Simulation summary

Ru [P63/mmc], ordered alloy with Be on 1 of 16 Ru sites, neutral Ru15Be cell of symmetry P-6m2, in tension along [0001], other stresses relaxed by r2SCAN meta-GGA (remark: run without spin, though a magnetic state lies lower at the highest stress) => strain energy at 15% tensile strain 294.5 meV/atom, strain energy at 17.5% tensile strain 357.2 meV/atom